First-principles data

Sn2SiGeTe6 (space group P31m) by DFT-HSE06 => density of states within about 0.4 eV of the Fermi level 0.287 states/eV per atom
CaSiO3-walstromite, substitutional bismuth impurity at the silicon site (Bi_Si) (site 1 of 3), 1 in 6 by MVS => net spin moment of the cell 1 μB, largest spin moment on one atom 0.239 μB
InAgSr6 (space group C2/m), neutral vacant strontium site (Va_Sr) (13-fold site), 32-atom cell by MS0 => density of states within about 0.4 eV of the Fermi level 0.948 states/eV per atom
Pt7Pd5La2Sb2 (space group Fmm2) by MS1 => density of states within about 0.4 eV of the Fermi level 0.377 states/eV per atom
Pt3CuAl6 (space group P3m1), (11-20) surface, 8.4 Å film by DFT-r2SCAN => calculated band gap 0.00 eV
B4AlSbP2As2 (space group Imm2) by DFT-PBEsol => density of states within about 0.4 eV of the Fermi level 0.120 states/eV per atom
PdTiSi (space group Pnma), substitutional manganese impurity at the titanium site (Mn_Ti), 25% Mn by DFT-HSE06 (remark: doubtful: the moment doesn't fit the electron count, so bands are partly filled on this k-mesh) => calculated gap between filled and empty levels 0.000 eV, net spin moment of the cell 3.75 μB, largest spin moment on one atom 4.155 μB
VZrHfN3 (space group Imm2), (010) surface plane, 8.9 Å film by DFT-HSE06 (remark: doubtful: it includes the strain energy of another functional's geometry) => surface energy 1.52 J/m²
In4RhIr3 (space group I4/mmm), (100) surface plane, 6.9 Å film by MACE-MPA-0 (machine-learned potential) => surface energy 1.15 J/m²
GaIn5Mg4 (space group P4/mmm), (110) surface plane, 9.1 Å film by DFT-r2SCAN => work function 4.04 eV
Mo3TaSe6Te2 (space group Cm) by r²SCAN+rVV10 => lattice constant a 27.26 Å, lattice constant b 3.402 Å, lattice constant c 5.893 Å
α-rhombohedral B, (10-11) surface plane, 4.0 Å film by DFT-HSE06 => calculated band gap 0.47 eV; vs observed: bulk B (phase not stated): band gap 1.6 eV (298 K, indirect)